| crystal | case | method | remark | Voronoi spin population of the atom [electrons] |
|---|---|---|---|---|
| elemental silicon-I | Ti(Si), charge -1, spin 1/2, about D2d symmetry, nucleus: Si with 3 Si at 2.33 to 2.34 Å and 1 Ti at 2.50 Å, 2.5 Å from the atom with the most spin, mean of 4 alike | DD-PBE0 on HSE06 geometries | sensitive to the k-mesh | 0.014 |